Calculated properties

- amorphous In-Ga-Zn-O (In:Ga:Zn = 1:1:4), O atom (of a hydroxyl; neighbours Zn at 1.96 Å (which has 4 O), Zn at 2.01 Å (4 O), In at 2.36 Å (5 O); H at 0.980 Å; 0.98 Å from the defect) at interstitial H (charge +1; as a hydroxyl; nearest metals Zn at 2.3 Å, Zn at 2.4 Å, Zn at 2.5 Å, Zn at 2.6 Å and In at 2.7 Å): HSE06 ΔSCF on r2SCAN geometries (remark: a learned potential made the glass; without the cell's charged background, about 0.2 eV higher per unit of positive charge) O 1s XPS binding energy shift vs. the mean over O atoms in the defect-free film 1.99 eV
- the first transition state in the aqueous cleavage of the Si-O bond of SiH2(OH)-OSiH3 (a cluster model of hydrogen silsesquioxane) by HF2⁻, 3 further explicit waters, etchant at 1 mol/L, associative path; at this point: Si-F forms: ωB97M-V/SMD//B3LYP-D4 bond order (Wiberg) of the Si–O linkage to the departing fragment 0.65, IAO partial charge of the central Si 1.36 e, IAO partial charge of the leaving oxygen atom -1.01 e, Wiberg index for the partially formed Si-F bond 0.16